BeZn3Te4 in P-43m, no. 215, (001) in-plane biaxial strain of +3% / CAM-B3LYP / computed Eg: 4.78 eV
YRh2Ga2C in Fmmm, no. 69 / PET-MAD-S 1.6 (machine-learned potential) / volume per atom: 16.7 Å3/atom
CaZn2O3 in P63mc, no. 186 / HSE06 / computed Eg: 2.94 eV
Be5STe4 in R3m, no. 160, ε_biax = +2% in the (10-10) plane, all other strains zero / HSEsol / computed smallest valence-to-conduction band gap at the same k-point: 2.507 eV
Y3AsS2 in P-3m1, no. 164 / HSE06 / electronic density of states near the Fermi level (within about 0.2 eV): 0.311 states/eV per atom
Tl2PbI2Cl2 in Cm, no. 8 / PBEsol / crystal density: 5.856 g/cc / mean NN distance: 3.032 Å / unit-cell parameter a: 15.61 Å / b: 4.450 Å / lattice parameter c: 8.664 Å / angle between the a and c axes of the conventional cell: 117.6 deg
quaternary Heusler MnCoNiAl / PET-OMat-S (machine-learned potential) / longitudinal acoustic velocity (polycrystalline average): 6.279 km s⁻¹ / shear sound speed (polycrystalline): 3.406 km s⁻¹ / θD from elastic constants: 496.1 K
ZnScSe2 in R-3m, on the lattice of MgScSe2 / SCAN / computed Eg: 0.00 eV